{"formula": "(100)-oriented Si0.5Ge0.5 with a bare surface (tilted dimers, p(2×2) superstructure)", "case": "surface Si atom (bonded to 3 Ge, and to Cl of the adsorbate; 0.5 Å below the adsorbate-free surface's top heavy atom) beside reacted SiH2Cl2 (split into ClH2Si (on Ge) and Cl (on Si)), adsorbed at an areal density of 0.82/nm²", "xc": "r²SCAN+rVV10", "remark": "one random arrangement of the alloy; other products may be lower", "length of the shortest silicon–germanium bond [angstrom]": 2.39, "longest Si-Ge bond distance [angstrom]": 2.45, "surface–adsorbate Si–Cl bond length [angstrom]": 2.09}